ωB97M-V/SMD//B3LYP-D4 predicts that the aqueous cleavage of the Si-O bond of Si(CH3)(OH)2-OSiH3 (a cluster model of a low-k organosilicate) by water (helped by H2PO4⁻) (3 additional explicit H₂O, etchant at 1 mol L⁻¹, associative reaction path) (remark: this method missed its lab check) has an electronic energy of the reactant complex relative to the isolated reactants of -44.7 kJ mol⁻¹, an electronic energy change from the isolated reactants to the first TS (silicon–oxygen bond formation and hydrogen transfer) of 14.1 kJ mol⁻¹, an electronic energy of the adduct intermediate relative to the separated reactants of 17.8 kJ mol⁻¹, an electronic energy of the second transition state (Si–O bond breaking with hydrogen transfer) with respect to the isolated reactants of 25.3 kJ mol⁻¹ and an E_elec(PC) rel. to isolated reactants of -31.5 kJ mol⁻¹.

ωB97M-V/SMD//B3LYP-D4 predicts that the aqueous cleavage of the Si-O bond of Si(OH)2-O in the ring Si(OH)2O(Si(OH)2O)2 (a cluster model of strained SiO2) by acid hydrolysis with H3O⁺ (3 additional explicit H₂O, etchant at 1 mol L⁻¹, associative reaction path) (remark: this method missed its lab check; probably too high, as the hydronium must stay beside the bond) has an electronic energy of the reactant complex relative to the isolated reactants of -57.3 kJ mol⁻¹, an electronic energy of transition state 1 (silicon–oxygen bond formation) referenced to the infinitely separated reactants of -8.0 kJ mol⁻¹, an electronic energy of the first intermediate (adduct) relative to the separated reactants of -24.1 kJ mol⁻¹, an electronic energy of TS2 (H transfer) relative to the separated reactants of 7.5 kJ mol⁻¹, an electronic energy of the adduct intermediate IM2 with respect to the separated reactants of 5.2 kJ mol⁻¹ and an electronic energy of transition state 3, where the silicon–oxygen bond breaks and hydrogen is transferred, relative to infinitely separated reactants of 11.9 kJ mol⁻¹.

ωB97M-V/SMD//B3LYP-D4 predicts that the aqueous cleavage of the Ge-Ge bond of Ge(GeH3)2(OH)-GeH3 (a cluster model of germanium) by F⁻ (3 further explicit waters, etchant at 1 mol/L, direct path with no adduct) (remark: this method missed its lab check) has an electronic energy of the reactant complex relative to the isolated reactants of -44.4 kJ mol⁻¹, a ΔE_elec of the intermediate (bond ruptured, new substituent on the central atom) relative to infinitely separated reactants of 40.2 kJ mol⁻¹, an electronic energy of TS2 (H transfer) relative to the separated reactants of 81.8 kJ mol⁻¹ and an E_elec(PC) rel. to isolated reactants of 4.6 kJ mol⁻¹.

ωB97M-V/SMD//B3LYP-D4 predicts that F⁻ attack on a GeH(SiH3)(OH)-SiH3 cluster representing SiGe with Ge–Si bond rupture in aqueous medium (direct reaction in 1 M etchant without forming an adduct, 3 extra explicit solvent waters) (remark: this method missed its lab check) has an electronic energy of the reactant complex relative to the isolated reactants of -40.8 kJ mol⁻¹, a ΔE_elec of the intermediate (bond ruptured, new substituent on the central atom) relative to infinitely separated reactants of 66.5 kJ mol⁻¹, an electronic energy of TS2 (H transfer) relative to the separated reactants of 87.8 kJ mol⁻¹ and an E_elec(PC) rel. to isolated reactants of -37.3 kJ mol⁻¹.

ωB97M-V/SMD//B3LYP-D4 gives the aqueous cleavage of the Si-C bond of Si(OH)3-CH=CH2 (a cluster model of a low-k film, as made or after a plasma) by water (3 additional explicit water molecules, pure water, direct pathway without an adduct) (remark: this method missed its lab check) an electronic energy of the reactant complex relative to the isolated reactants of -40.5 kJ mol⁻¹, an electronic energy of the transition state relative to the separated reactants (Si-O forms, Si-C breaks and 4 H transfers) of 119.1 kJ/mol and an E_elec(PC) rel. to isolated reactants of -122.4 kJ mol⁻¹.

ωB97M-V/SMD//B3LYP-D4 predicts that the aqueous-phase B–O bond-breaking reaction between HF and [B(OH)3-OH]⁻ (explicit solvation by 3 extra waters, 1 molar etchant, dissociative channel) (remark: this method missed its lab check) has an electronic energy of the reactant complex relative to the isolated reactants of -58.7 kJ mol⁻¹, an electronic energy of the first transition state relative to the separated reactants (B-O breaks) of -54.3 kJ/mol, an electronic energy of the intermediate relative to the separated reactants (with the bond broken and nothing in its place) of -87.1 kJ/mol, an electronic energy of TS2 (B–F bond formation) relative to separated reactants of -53.6 kJ mol⁻¹ and an E_elec(PC) rel. to isolated reactants of -80.6 kJ mol⁻¹.

ωB97M-V/SMD//B3LYP-D4 predicts that the aqueous cleavage of the Ge-O bond of Ge(OH)2F-OSiH3 (a cluster model of SiGe's oxide) by HF with H3O⁺ (3 further explicit waters, etchant at 1 mol/L, its parts already together, associative path) (remark: this method missed its lab check) has an electronic energy of the reactant complex relative to the isolated reactants of -40.6 kJ mol⁻¹, an electronic energy change from the isolated reactants to the first TS (germanium–fluorine bond formation and hydrogen transfer) of -38.4 kJ mol⁻¹, an electronic energy of the first intermediate (adduct) relative to the separated reactants of -75.8 kJ mol⁻¹, an electronic energy of TS2 (H transfer) relative to the separated reactants of -65.7 kJ mol⁻¹, an electronic energy of the adduct intermediate IM2 with respect to the separated reactants of -82.8 kJ mol⁻¹ and an electronic energy of the third transition state relative to the separated reactants (Ge-O forms and H transfer) of -50.6 kJ/mol.

ωB97M-V/SMD//B3LYP-D4 gives OH⁻-induced splitting of Si(CH3)(OH)2-NHSiH3 (SiCN model cluster) at its Si–N bond under aqueous conditions (3 additional explicit H₂O, etchant at 1 mol L⁻¹, associative reaction path) (remark: this method missed its lab check) an electronic energy of the reactant complex relative to the isolated reactants of -75.7 kJ mol⁻¹, an electronic energy of transition state 1 (silicon–oxygen bond formation) referenced to the infinitely separated reactants of -20.9 kJ mol⁻¹, an electronic energy of the adduct intermediate relative to the separated reactants of -52.7 kJ mol⁻¹, an electronic energy of the second transition state (Si–N bond breaking with hydrogen transfer) with respect to the isolated reactants of -11.8 kJ mol⁻¹ and an E_elec(PC) rel. to isolated reactants of -101.4 kJ mol⁻¹.

ωB97M-V/SMD//B3LYP-D4 gives Si–O bond cleavage in Si(OSiH3)3-OH (a cluster model of SiO2) by H2O2 in aqueous solution with the reagent's O–O bond left intact (3 additional explicit H₂O, etchant at 1 mol L⁻¹, associative reaction path) (remark: this method missed its lab check) an electronic energy of the reactant complex relative to the isolated reactants of -39.9 kJ mol⁻¹, an electronic energy of the first transition structure (Si–O formation accompanied by 3 H transfers) measured from the reactants at infinite separation of 26.0 kJ mol⁻¹, an electronic energy of the adduct intermediate relative to the separated reactants of 2.3 kJ mol⁻¹, an E_el(TS2, Si–O cleavage) − E_el(separated reactants) of 9.6 kJ mol⁻¹ and an E_elec(PC) rel. to isolated reactants of -16.2 kJ mol⁻¹.

ωB97M-V/SMD//B3LYP-D4 predicts that the aqueous cleavage of the Si-N bond of Si(NH2)3-NH2 (a cluster model of silicon nitride) by water (helped by acetic acid) (3 further explicit waters, etchant at 1 mol/L, associative path) (remark: this method missed its lab check) has an electronic energy of the reactant complex relative to the isolated reactants of -67.5 kJ mol⁻¹, an electronic energy of transition state 1 (silicon–oxygen bond formation) referenced to the infinitely separated reactants of -45.1 kJ mol⁻¹, an electronic energy of the first intermediate (adduct) relative to the separated reactants of -75.0 kJ mol⁻¹, an electronic energy of TS2 (H transfer) relative to the separated reactants of -75.6 kJ mol⁻¹, an electronic energy of the adduct intermediate IM2 with respect to the separated reactants of -84.4 kJ mol⁻¹ and a ΔE_elec of the adduct intermediate Int3 vs. separated reactants of -79.6 kJ mol⁻¹.

ωB97M-V/SMD//B3LYP-D4 predicts that NH3-promoted Si–N hydrolysis of the silicon nitride model cluster Si(NHSiH3)2F-NHSiH3 in water (3 additional explicit H₂O, etchant at 1 mol L⁻¹, associative reaction path) (remark: this method missed its lab check) has an electronic energy of the reactant complex relative to the isolated reactants of -32.7 kJ mol⁻¹, an electronic energy change from the isolated reactants to the first TS (silicon–oxygen bond formation and hydrogen transfer) of -10.8 kJ mol⁻¹, an electronic energy of the first intermediate (adduct) relative to the separated reactants of -67.1 kJ mol⁻¹, an electronic energy of TS2 (H transfer) relative to the separated reactants of -32.3 kJ mol⁻¹, an electronic energy of the adduct intermediate IM2 with respect to the separated reactants of -56.4 kJ mol⁻¹ and an electronic energy of the silicon–nitrogen bond cleavage transition state (TS3) referenced to the infinitely separated reactants of -43.8 kJ mol⁻¹.

ωB97M-V/SMD//B3LYP-D4 predicts that HF-induced splitting of GeCl2(OH)-OGeH3 (GeO2 model cluster) at its Ge–O bond with H3O⁺ as co-reactant under aqueous conditions (associative mechanism, 3 additional explicit waters, preformed etchant complex at 1 mol/L) (remark: this method missed its lab check) has an electronic energy of the reactant complex relative to the isolated reactants of -41.7 kJ mol⁻¹, an electronic energy change from the isolated reactants to the first TS (germanium–fluorine bond formation and hydrogen transfer) of -32.0 kJ mol⁻¹, an electronic energy of the first intermediate (adduct) relative to the separated reactants of -57.1 kJ mol⁻¹, an electronic energy of TS2 (H transfer) relative to the separated reactants of -47.0 kJ mol⁻¹, an electronic energy of the adduct intermediate IM2 with respect to the separated reactants of -60.5 kJ mol⁻¹ and an E_elec(PC) rel. to isolated reactants of -58.1 kJ mol⁻¹.

ωB97M-V/SMD//B3LYP-D4 gives the aqueous-phase silicon–carbon bond oxidation of SiF3-CH3 (a model cluster for a low-dielectric-constant organosilicate) with H2O2 as the oxidant (stepwise oxidative pathway, 1 M etchant, 3 added explicit waters) (remark: this method missed its lab check) an electronic energy of the reactant complex relative to the isolated reactants of -18.2 kJ mol⁻¹, an electronic energy change from the isolated reactants to the first TS (silicon–oxygen bond formation and hydrogen transfer) of 0.2 kJ mol⁻¹, an electronic energy of the adduct intermediate relative to the separated reactants of 1.2 kJ mol⁻¹ and an E_elec(PC) rel. to isolated reactants of -370.9 kJ mol⁻¹.

ωB97M-V/SMD//B3LYP-D4 predicts that the rupture of the silicon–oxygen bond of SiF3–OB(OH)2, a molecular model of borosilicate glass, through H3O⁺-mediated acid hydrolysis in water (3 additional explicit H₂O, etchant at 1 mol L⁻¹, associative reaction path) (remark: this method missed its lab check; probably too high, as the hydronium must stay beside the bond) has an electronic energy of the reactant complex relative to the isolated reactants of -29.3 kJ mol⁻¹, an electronic energy of the first intermediate (adduct) relative to the separated reactants of -41.4 kJ mol⁻¹, an electronic energy of TS2 (Si–O bond formation) relative to separated reactants of -3.8 kJ mol⁻¹, an electronic energy of the adduct intermediate IM2 with respect to the separated reactants of -35.1 kJ mol⁻¹, an electronic energy of TS3 (H transfer) relative to the separated reactants of -28.3 kJ mol⁻¹ and a ΔE_elec of the adduct intermediate Int3 vs. separated reactants of -29.6 kJ mol⁻¹.

ωB97M-V/SMD//B3LYP-D4 gives Hf–O bond cleavage in Hf(OH)3-OHf(OH)3 (a cluster model of HfO2) by HF in aqueous solution (1 M etchant, 3 more waters treated explicitly, bond from the metal to the incoming group forms first) (remark: this method missed its lab check; includes the metal's uptake of water; the metal may hold too few waters; forms with a further bridge, which can be much lower, were left out) an electronic energy of the reactant complex relative to the isolated reactants of -153.6 kJ mol⁻¹, an electronic energy of transition state 1 (hafnium–fluorine bond formation) referenced to the infinitely separated reactants of -153.0 kJ mol⁻¹, an electronic energy, with respect to the isolated reactants, of the intermediate with the bond unbroken and a new group other than H2O bound to the metal centre of -219.5 kJ mol⁻¹, an electronic energy of the second transition state (Hf–O bond breaking with hydrogen transfer) with respect to the isolated reactants of -164.1 kJ mol⁻¹ and an E_elec(PC) rel. to isolated reactants of -178.8 kJ mol⁻¹.

ωB97M-V/SMD//B3LYP-D4 gives the Si-C bond-breaking step in the wet etch of SiF3-CH3 (cluster model of an organosilicate low-k dielectric) by aqueous OH⁻ with N(CH3)4⁺ (associative mechanism, 3 additional explicit waters, preformed etchant complex at 1 mol/L) (remark: this method missed its lab check) an electronic energy of the reactant complex relative to the isolated reactants of -18.6 kJ mol⁻¹, an electronic energy change from the isolated reactants to the first TS (silicon–oxygen bond formation and hydrogen transfer) of -17.0 kJ mol⁻¹, an electronic energy of the adduct intermediate relative to the separated reactants of -121.3 kJ mol⁻¹, an electronic energy of the second transition state relative to the separated reactants (Si-O forms, Si-C breaks and H transfer) of 23.0 kJ/mol and an E_elec(PC) rel. to isolated reactants of -218.9 kJ mol⁻¹.

ωB97M-V/SMD//B3LYP-D4 predicts that the aqueous cleavage of the Si-Br bond of Si(SiH3)3-Br (a cluster model of silicon after a halogen's etch) by water (3 further explicit waters, in pure water, associative path) (remark: this method missed its lab check) has an electronic energy of the reactant complex relative to the isolated reactants of -28.5 kJ mol⁻¹, an electronic energy of the adduct intermediate relative to the separated reactants of -44.8 kJ mol⁻¹, an electronic energy of the second transition state (Si–Br bond breaking with hydrogen transfer) with respect to the isolated reactants of -34.1 kJ mol⁻¹ and an E_elec(PC) rel. to isolated reactants of -47.9 kJ mol⁻¹.

ωB97M-V/SMD//B3LYP-D4 gives the ring-opening reaction between aqueous OH⁻ and the strained-SiO2 model compound Si(OH)2O(SiH2O) via Si–O scission at Si(OH)2-O (3 additional explicit H₂O, etchant at 1 mol L⁻¹, associative reaction path) (remark: this method missed its lab check) an electronic energy of the reactant complex relative to the isolated reactants of -105.3 kJ mol⁻¹, an electronic energy of transition state 1 (silicon–oxygen bond formation) referenced to the infinitely separated reactants of -68.8 kJ mol⁻¹, an electronic energy of the first intermediate (adduct) relative to the separated reactants of -69.3 kJ mol⁻¹, an electronic energy of TS2 (H transfer) relative to the separated reactants of -63.4 kJ mol⁻¹, an electronic energy of the adduct intermediate IM2 with respect to the separated reactants of -72.6 kJ mol⁻¹ and an E(TS3) − E(separated reactants) for the step with 2 H transfers of -67.4 kJ mol⁻¹.

ωB97M-V/SMD//B3LYP-D4 gives the aqueous cleavage of the Si-O bond of Si(OH)2-O in the ring Si(OH)2O(SiH2O)2 (a cluster model of strained SiO2) by F⁻ (3 further explicit waters, etchant at 1 mol/L, associative path) (remark: this method missed its lab check) an electronic energy of the reactant complex relative to the isolated reactants of -61.8 kJ mol⁻¹, an electronic energy of transition state 1 (silicon–fluorine bond formation) referenced to the infinitely separated reactants of -39.3 kJ mol⁻¹, an electronic energy of the adduct intermediate relative to the separated reactants of -61.2 kJ mol⁻¹, an E_el(TS2, Si–O cleavage) − E_el(separated reactants) of -34.2 kJ mol⁻¹ and an E_elec(PC) rel. to isolated reactants of -58.2 kJ mol⁻¹.

ωB97M-V/SMD//B3LYP-D4 predicts that the Si–O bond-breaking reaction of the SiO2 model cluster Si(OH)3-OSi(OH)3 with HF and AcOH in water (associative mechanism, 3 additional explicit waters, preformed etchant complex at 1 mol/L) (remark: this method missed its lab check) has an electronic energy of the reactant complex relative to the isolated reactants of -61.5 kJ mol⁻¹, an electronic energy of transition state 1 (silicon–fluorine bond formation) referenced to the infinitely separated reactants of -33.3 kJ mol⁻¹, an electronic energy of the first intermediate (adduct) relative to the separated reactants of -58.7 kJ mol⁻¹, an electronic energy of TS2 (H transfer) relative to the separated reactants of -47.1 kJ mol⁻¹, an electronic energy of the adduct intermediate IM2 with respect to the separated reactants of -53.0 kJ mol⁻¹ and an electronic energy of the silicon–oxygen bond cleavage transition state (TS3) referenced to the infinitely separated reactants of -47.8 kJ mol⁻¹.

ωB97M-V/SMD//B3LYP-D4 predicts that the oxidation of the Si–Ge bond in Si(OSiH3)(GeH3)2-GeH3 (a cluster model of native-oxide-covered SiGe) by aqueous H2O2 (stepwise oxidative pathway, 1 M etchant, 3 added explicit waters) (remark: this method missed its lab check) has an electronic energy of the reactant complex relative to the isolated reactants of -30.4 kJ mol⁻¹, an electronic energy of the first transition structure (Si–O formation accompanied by 2 H transfers) measured from the reactants at infinite separation of 24.9 kJ mol⁻¹, an electronic energy of the adduct intermediate relative to the separated reactants of 23.3 kJ mol⁻¹, an electronic energy of the second transition state relative to the separated reactants (Ge-O forms, Si-Ge breaks, O-O breaks and 2 H transfers) of 45.9 kJ/mol and an E_elec(PC) rel. to isolated reactants of -488.3 kJ mol⁻¹.

ωB97M-V/SMD//B3LYP-D4 predicts that the aqueous oxidation of the Si-Si bond of SiH-Si across the dimer of a nine-atom cage cut from Si(100) and capped with H (a cluster model of silicon) by HO2⁻ (3 further explicit waters, etchant at 1 mol/L, multistep oxidation) (remark: this method missed its lab check) has an electronic energy of the reactant complex relative to the isolated reactants of -22.8 kJ mol⁻¹, an electronic energy of transition state 1 (silicon–oxygen bond formation) referenced to the infinitely separated reactants of -29.6 kJ mol⁻¹, an electronic energy of the intermediate relative to the separated reactants (with the bond whole) of -43.8 kJ/mol, an electronic energy of the second transition state relative to the separated reactants (Si-O forms, Si-Si breaks and O-O breaks) of -14.4 kJ/mol and an E_elec(PC) rel. to isolated reactants of -535.7 kJ mol⁻¹.

ωB97M-V/SMD//B3LYP-D4 predicts that Si–C bond cleavage by aqueous F⁻ in the low-k organosilicate cluster model Si(OH)F2-CH3 (3 additional explicit H₂O, etchant at 1 mol L⁻¹, associative reaction path) (remark: this method missed its lab check) has an electronic energy of the reactant complex relative to the isolated reactants of -46.3 kJ mol⁻¹, an electronic energy of transition state 1 (silicon–fluorine bond formation) referenced to the infinitely separated reactants of -35.5 kJ mol⁻¹, an electronic energy of the adduct intermediate relative to the separated reactants of -62.7 kJ mol⁻¹, an electronic energy of the second transition state relative to the separated reactants (Si-O forms, Si-C breaks and H transfer) of 81.4 kJ/mol and an E_elec(PC) rel. to isolated reactants of -160.9 kJ mol⁻¹.

ωB97M-V/SMD//B3LYP-D4 gives the solution-phase oxidation by HO2⁻ of the Si–Ge linkage in Si(OH)3–GeH3 (a cluster mimicking SiGe, with water as solvent) (stepwise oxidative pathway, 1 M etchant, 3 added explicit waters) (remark: this method missed its lab check) an electronic energy of the reactant complex relative to the isolated reactants of -79.5 kJ mol⁻¹, an electronic energy of transition state 1 (silicon–oxygen bond formation) referenced to the infinitely separated reactants of -54.3 kJ mol⁻¹, an electronic energy of the adduct intermediate relative to the separated reactants of -74.5 kJ mol⁻¹, an electronic energy of the second transition state relative to the separated reactants (Ge-O forms, Si-Ge breaks, O-O breaks and H transfer) of -47.6 kJ/mol and an E_elec(PC) rel. to isolated reactants of -547.8 kJ mol⁻¹.

ωB97M-V/SMD//B3LYP-D4 predicts that the aqueous cleavage of the P-O bond of [P(O)(OH)2-OP(O)2(OH)]⁻ by water (3 additional explicit water molecules, pure water, direct pathway without an adduct) (remark: this method missed its lab check) has an electronic energy of the reactant complex relative to the isolated reactants of -75.1 kJ mol⁻¹, an electronic energy of the transition state relative to the separated reactants (P-O forms and P-O breaks) of 49.8 kJ/mol and an E_elec(PC) rel. to isolated reactants of -89.9 kJ mol⁻¹.

ωB97M-V/SMD//B3LYP-D4 gives the hydrolytic cleavage of the B–F bond of [BF3–F]⁻ by aqueous acid (H3O⁺) (direct reaction in 1 M etchant without forming an adduct, 3 extra explicit solvent waters) (remark: this method missed its lab check) an electronic energy of the reactant complex relative to the isolated reactants of -37.8 kJ mol⁻¹, an electronic energy of the transition state relative to the separated reactants (B-O forms, B-F breaks and 2 H transfers) of 75.3 kJ/mol and an E_elec(PC) rel. to isolated reactants of -9.6 kJ mol⁻¹.

ωB97M-V/SMD//B3LYP-D4 predicts that the aqueous cleavage of the Si-C bond of Si(OH)3-CH2SiH3 (a cluster model of SiC or SiCO) by water (helped by NH3) (3 further explicit waters, etchant at 1 mol/L, associative path) (remark: this method missed its lab check) has an electronic energy of the reactant complex relative to the isolated reactants of -44.7 kJ mol⁻¹, an electronic energy change from the isolated reactants to the first TS (silicon–oxygen bond formation and hydrogen transfer) of -2.7 kJ mol⁻¹, an electronic energy of the adduct intermediate relative to the separated reactants of -23.9 kJ mol⁻¹, an electronic energy of the second transition state (Si–C bond breaking with hydrogen transfer) with respect to the isolated reactants of 65.6 kJ mol⁻¹ and an E_elec(PC) rel. to isolated reactants of -126.4 kJ mol⁻¹.

ωB97M-V/SMD//B3LYP-D4 gives the aqueous cleavage of the Zn-O bond of Zn(OH)(H2O)2-OIn(OH)2(H2O) (a cluster model of an oxide of In, Ga, Zn or Sn, such as IGZO or ITO) by HF with H3O⁺ (extra explicit H2O: 3, etchant: 1 mol/L, preassociated, pathway: metal binds incoming ligand first) (remark: this method missed its lab check; includes the metal's uptake of water; the metal may hold too few waters; forms with a further bridge, which can be much lower, were left out) an electronic energy of the reactant complex relative to the isolated reactants of -183.8 kJ mol⁻¹, an electronic energy of transition state 1 (zinc–fluorine bond formation) referenced to the infinitely separated reactants of -167.8 kJ mol⁻¹, an electronic energy, with respect to the isolated reactants, of the intermediate with the bond unbroken and a new group other than H2O bound to the metal centre of -188.6 kJ mol⁻¹, an E_el(TS2, Zn–O cleavage) − E_el(separated reactants) of -143.5 kJ mol⁻¹ and an E_elec(PC) rel. to isolated reactants of -149.9 kJ mol⁻¹.

ωB97M-V/SMD//B3LYP-D4 predicts that the aqueous cleavage of the Si-Si bond of SiF2-Si on an edge of a ten-atom cage cut from silicon and capped with H, as on a (100) face (a cluster model of silicon) by HF (3 further explicit waters, etchant at 1 mol/L, associative path) (remark: this method missed its lab check) has an electronic energy of the reactant complex relative to the isolated reactants of -18.5 kJ mol⁻¹, an electronic energy change from the isolated reactants to the first TS (silicon–fluorine bond formation and hydrogen transfer) of -22.7 kJ mol⁻¹, an electronic energy of the adduct intermediate relative to the separated reactants of -43.8 kJ mol⁻¹, an electronic energy of the second transition state relative to the separated reactants (Si-Si breaks and 2 H transfers) of 15.5 kJ/mol and an E_elec(PC) rel. to isolated reactants of -139.0 kJ mol⁻¹.

ωB97M-V/SMD//B3LYP-D4 predicts that the cleavage of the Si–Cl bond in Si(SiH3)3–Cl (a cluster model of halogen-etched silicon) by NH3 in aqueous solution (3 additional explicit H₂O, etchant at 1 mol L⁻¹, associative reaction path) (remark: this method missed its lab check) has an electronic energy of the reactant complex relative to the isolated reactants of -32.8 kJ mol⁻¹, an electronic energy of transition state 1 (silicon–nitrogen bond formation) referenced to the infinitely separated reactants of -19.6 kJ mol⁻¹ and an electronic energy of the adduct intermediate relative to the separated reactants of -70.9 kJ mol⁻¹.

ωB97M-V/SMD//B3LYP-D4 predicts that the aqueous cleavage of the Si-N bond of SiH(NH2)2-NHSiH3 (a cluster model of hydrogen-rich nitride or polysilazane) by acid hydrolysis with H3O⁺ (3 further explicit waters, etchant at 1 mol/L, associative path) (remark: this method missed its lab check) has an electronic energy of the reactant complex relative to the isolated reactants of -83.1 kJ mol⁻¹, an electronic energy of transition state 1 (silicon–oxygen bond formation) referenced to the infinitely separated reactants of -79.5 kJ mol⁻¹, an electronic energy of the first intermediate (adduct) relative to the separated reactants of -102.4 kJ mol⁻¹, an electronic energy of TS2 (H transfer) relative to the separated reactants of -89.8 kJ mol⁻¹, an electronic energy of the adduct intermediate IM2 with respect to the separated reactants of -86.1 kJ mol⁻¹ and an E(TS3) − E(separated reactants) for the step with 2 H transfers of -83.9 kJ mol⁻¹.

ωB97M-V/SMD//B3LYP-D4 predicts that OH⁻ attack with Si–N bond breaking at the SiF2-NH site of a SiF2NH(SiH2NH)2 ring cluster representing silicon nitride in aqueous medium (3 additional explicit H₂O, etchant at 1 mol L⁻¹, associative reaction path) (remark: this method missed its lab check) has an electronic energy of the reactant complex relative to the isolated reactants of -43.6 kJ mol⁻¹, an electronic energy of transition state 1 (silicon–oxygen bond formation) referenced to the infinitely separated reactants of -16.4 kJ mol⁻¹, an electronic energy of the first intermediate (adduct) relative to the separated reactants of -118.1 kJ mol⁻¹, an electronic energy of TS2 (H transfer) relative to the separated reactants of -60.5 kJ mol⁻¹, an electronic energy of the adduct intermediate IM2 with respect to the separated reactants of -74.5 kJ mol⁻¹ and an electronic energy of transition state 3, where the silicon–nitrogen bond breaks and hydrogen is transferred, relative to infinitely separated reactants of -66.9 kJ mol⁻¹.